Calculated properties

aqueous hydrolysis of the silicon–nitrogen bond by H2O in silicon nitride modeled as the Si(NH2)F2-NH2 cluster (in neat water with 3 additional explicit waters, associative route) was studied in ωB97M-V/C-PCM//B3LYP-D4 (remark: this method missed its lab check; ωB97M-V's Si-N barriers are far below those from measured etch rates), where its ΔG‡ at 25 °C (maximum rise in G from the reactants or any prior minimum) equals 48.1 kJ/mol and its lg(k/s⁻¹) per bond from Eyring theory in pure H2O at 25 °C equals 4.4. Os-Al divacancy in AlOs (#221) was studied in RPBE (remark: not checked against measurements; its lowest form is 2 × Os vacancy plus Os on Al's site; uses lower magnetic states in which it wasn't relaxed), where its binding energy (> 0 is attractive) for 2 × Os vacancy and Os on Al's site equals 0.80 eV. a near-interface H_i at the GaN(0001)/pseudomorphic Al0.25Ga0.75N interface (2.7 Å into the GaN from interface 1, the Ga face, (0001), of GaN against Al0.25Ga0.75N, bonded to 1 N at charge +1, bonded to 3 Ga at charge -1, Fermi level at the VBM of GaN, against H2 molecules) was studied in HSE06 (remark: one site in one model; not checked against measurements), where its formation energy of the 0 charge state equals 3.02 eV and its formation energy of the -1 charge state equals 5.03 eV. the reaction CH3NC(CH3)NCH2* + O* → CH3NC(CH3)NCH* + OH* on Ru(0001) was studied in harmonic transition-state theory on RPBE//rev-vdW-DF2, where its log₁₀(k_1/s⁻¹), forward step, per site with θ = 1 for each adsorbed reactant, T = 200 °C equals -1.6, its log₁₀(k_1/s⁻¹), forward step, per site with θ = 1 for each adsorbed reactant, T = 300 °C equals 1.0, its log₁₀(k_1/s⁻¹), forward step, per site with θ = 1 for each adsorbed reactant, T = 400 °C equals 2.9 and its log10 of the backward rate constant in site⁻¹ s⁻¹ at 300 °C and unit coverages equals 4.9. Within r2SCAN-D4//ωB97X-D3(BJ), the gas-phase dissociative ionization e⁻ + CF3CF=CHF → CHF=CF⁺ + CF3 + 2 e⁻ (parent molecule: (Z)-1,2,3,3,3-pentafluoropropene) (remark: a ground state's spin is unsure) is found to have a thermochemical reaction threshold ΔE(0 K) of 14.23 eV. An O atom (bonded to 2 Ga and 2 Zn; 2.64 Å from the defect) at an O vacancy (charge +2; the missing O was bonded to 1 Ga and 3 Zn; nearest metals Ga at 2.5 Å, Zn at 2.6 Å, Zn at 2.7 Å, Zn at 2.8 Å and Ga at 3.6 Å) in a-Ga-Zn-O (cation ratio Ga:Zn = 1:1) was studied in r²SCAN (remark: such values missed their lab check; a learned potential made the glass; includes a lasting rearrangement of the glass), where its nuclear quadrupole coupling constant C_Q of ¹⁷O equals -4.60 MHz and its quadrupolar asymmetry equals 0.87. Within r2SCAN on r2SCAN+rVV10 geometries, a Xe atom (no bond to the surface) of reacted XeF2 (split into Xe (with no bond to the surface) and 2 × F (on Si)) on hydrogen-passivated Si(110) surface with one H per outermost Si atom (θ = 0.80 nm⁻²) (remark: other products may be lower) is found to have a net Bader charge of the xenon atom in the ground state of 0.01 e, a Q_Bader of Xe (final state, incl. core-hole charge) of 0.97 e and a Bader electrons gained by the adsorbate upon core-hole creation (overestimates the charge transfer) of 0.07. Within r²SCAN, Br on O's site in rutile GeO2 (P42/mnm) is found to have a d_min(Br–Ge), q = +1 of 2.22 Å and an off-center distance of the Br dopant, charge state +1 of 0.29 Å. Within RPBE//r2SCAN+rVV10, a neutral Mg atom on Ga's site in clean GaN(10-10), strained by −3.0% in its plane (1.24 nm² cell) (remark: r2SCAN+rVV10 missed its lab check) is found to have an E_seg(6→surface), negative = favourable of -0.76 eV, an E(layer 2) − E(layer 6) of 0.05 eV, a 6th-to-3rd-layer segregation energy, negative when segregation is favoured of -0.29 eV and a fourth-layer segregation energy, referenced to the sixth layer, negative if favourable of -0.03 eV. Within PBEsol, rutile-phase TiO2 containing 2 Al in place of Ti and 1 vacant O site per 16 formula units (lowest-energy ordering sampled, (101) thin film, 50% of the misfit with MoO2 accommodated elastically, P1 structure, undistorted rutile axes) (remark: the same calculation in r2SCAN+rVV10 missed its lab check; the rutile cell can't hold a distortion that may lower it; for one orientation of the dopants; the cell is polar, so this may be a frozen ferroelectric's response; r2SCAN+rVV10 missed a lab check of how strain shifts anatase's soft mode; undoped rutile TiO2 comes out much too soft) is found to have a soft phonon frequency for polarization along a of 75 1/cm, a b-axis soft-mode frequency of 75 1/cm, a frequency of the soft mode polarized along c of 75 1/cm, a Δε_soft/ε_ion along a of 0.27, a Δε_soft/ε_ion along b of 0.42 and a fractional soft-mode contribution to ε_ion along c of 0.40. A magnesium atom occupying a silicon lattice site (Mg_Si) in β-Si3N4 (charge -1, spin 1/2, about Cs symmetry, nucleus: N with 2 Si at 1.74 Å and 1 Mg at 2.01 Å, with the most spin) was studied in HSE06, where its ¹⁴N A-tensor eigenvalue of smallest magnitude equals -12.2 MHz, its intermediate-magnitude principal value of the ¹⁴N hyperfine tensor equals -12.4 MHz, its principal ¹⁴N hyperfine coupling constant of largest magnitude equals 95.4 MHz and its core spin-polarisation contribution to the ¹⁴N Fermi contact term equals -35.3 MHz. Within r²SCAN, polar orthorhombic (Pca21) ZrO2 with Ge on 12.5% of the cation sites, with the dopants clustered on neighbouring sites (stress-free, Zr28Ge4O64 cell) (remark: not checked against measurements) is found to have a one third of the trace of the optical dielectric tensor of 4.93. Within rev-vdW-DF2, the reaction cyclo[C(CH2CH3)CH2CH2CHCH]* → EtCpH* + H* on Ni(111) (EtCpH: 1-ethylcyclopentadiene) (remark: this method missed its lab check) is found to have an activation energy from the adsorbed reactant of 0.35 eV. Within ωB97M-V//ωB97X-D3(BJ), the gas-phase dissociative ionization e⁻ + GeEt2 → GeEt + C2H5⁺ + 2 e⁻ (remark: not checked against measurements) is found to have a thermochemical reaction threshold ΔE(0 K) of 10.53 eV. t-ZrO2 (space group P42/nmc) with 12.5% Si placed in adjacent cation planes in turn, the planes perpendicular to b of the polar phase (unstrained Zr28Si4O64 supercell) was studied in r²SCAN (remark: not checked against measurements), where its smallest of the three pseudocubic lattice parameters equals 5.004 Å, its intermediate pseudocubic lattice parameter equals 5.082 Å and its maximum pseudocubic lattice parameter equals 5.168 Å. Within transition-state theory on ωB97M-V//PBE0-D3(BJ), the gas-phase reaction InH2(NEtMe) → InH2(NHMe) + C2H4 (remark: not checked against measurements) is found to have a log10 of the high-pressure-limit rate constant in s⁻¹ at 200 °C of -17.2, a log10 of the high-pressure-limit rate constant in s⁻¹ at 300 °C of -11.8 and a log10 of the high-pressure-limit rate constant in s⁻¹ at 400 °C of -8.0. Within r2SCAN-D4//ωB97X-D3(BJ), dissociative electron attachment to gas-phase TiH yielding H⁻ and Ti (remark: not checked against measurements; a ground state's spin is unsure) is found to have a thermochemical reaction threshold ΔE(0 K) of 2.31 eV. Within HSE06 on r2SCAN geometries, a Ga atom (bonded to 4 O; 3.69 Å from the defect) at interstitial H (charge +1; as a hydroxyl; nearest metals In at 2.6 Å, Zn at 2.6 Å, In at 2.6 Å, In at 2.6 Å and In at 2.7 Å) in non-crystalline In–Ga–Zn oxide with [In]:[Ga]:[Zn] = 5:1:3 (remark: such values missed their lab check; a learned potential made the glass) is found to have a quadrupole interaction constant C_Q of the ⁷¹Ga nucleus of -15.6 MHz. Within LAK with a full core hole on r2SCAN geometries, an O atom (neighbours Ga at 1.84 Å (which has 4 O), In at 2.11 Å (5 O), In at 2.21 Å (6 O); 2.57 Å from the defect) at an O vacancy (charge 0; the missing O was bonded to 2 In and 2 Ga; nearest metals Ga at 1.8 Å, In at 1.9 Å, Ga at 2.2 Å, In at 2.7 Å and Ga at 3.3 Å) in amorphous In-Ga oxide (In:Ga = 3:1) (1 eV broadening, energy scale calibrated to ZnO's measured peak) (remark: not checked against measurements; a learned potential made the glass; it may ionize in a larger cell) is found to have an O K-edge absorption cross section at the 1st of 3 peaks of 1.20 Mb, a σ_abs at O K-edge peak 2 of 3 of 0.70 Mb and an O K-edge NEXAFS cross section at the 3rd of 3 maxima of 0.47 Mb. Within r²SCAN, an In atom (bonded to 4 O; 3.52 Å from the defect) at an O vacancy (charge 0; the missing O was bonded to 2 In, 1 Ga and 1 Zn; nearest metals Zn at 1.8 Å, In at 1.9 Å, In at 2.7 Å, Ga at 3.3 Å and Ga at 3.5 Å) in amorphous InGaZnO4 cooled from the melt at 270 K/ps (remark: such values missed their lab check, which had only other elements; a learned potential made the glass; includes a lasting rearrangement of the glass) is found to have a ¹¹⁵In C_Q of -139 MHz and a quadrupolar asymmetry of 0.78. Within r²SCAN, a zinc atom occupying an aluminum lattice site (Zn_Al) in wurtzite AlN (total spin moment of 2 μB in the +1 charge state and 1 μB in the 0 charge state) (remark: one charge would lose its carrier to a band; such values missed their lab check) is found to have an effective phonon energy ħΩ in charge state +1, along the +1/0 configuration coordinate of 39 meV, a lattice relaxation energy in charge state 0, starting from the relaxed structure of charge state +1 of 0.38 eV, a HR factor, q = 0, starting at the q = +1 geometry of 5.5, an effective phonon energy ħΩ in charge state 0, along the +1/0 configuration coordinate of 48 meV and an emission FWHM at 0 K for electron capture in charge state +1 of 0.41 eV. Within harmonic transition-state theory on optB88-vdW//rev-vdW-DF2, the elementary step BH3* → BH2* + H* on F-covered Mo(110) with 10.7 preadsorbed F atoms per nm² (surface cell area 1.12 nm²) (remark: the same calculation in rev-vdW-DF2 missed its lab check on clean surfaces' barriers; the layer has a lower arrangement that the search missed; the layer rearranges into a higher form than its reference, and a lower one may exist; any barrier to entering the layer is left out) is found to have a log10 of the reactive sticking probability at 300 °C, assuming no blocking by the layer of 0.0. Within r2SCAN on r2SCAN+rVV10 geometries, a Si atom (bonded to 3 C and Cl) of intact adsorbed SiMe3Cl on HfO2(-111) (monoclinic, hydroxylated, 2.3 terminal OH nm⁻² + 2.3 bridging OH nm⁻²) (θ = 0.76 nm⁻²) (remark: at best metastable, as a reacted form is lower) is found to have a net Bader charge of the silicon atom in the ground state of 2.79 e, a Q_Bader of Si (final state, incl. core-hole charge) of 1.86 e and a Bader electrons gained by the adsorbate upon core-hole creation (overestimates the charge transfer) of 0.10. Within PBE0-D3(BJ)//ωB97X-D3(BJ), gaseous CHI (name: iodomethylene) (remark: not checked against measurements) is found to have a VDE (anion) of 2.00 eV.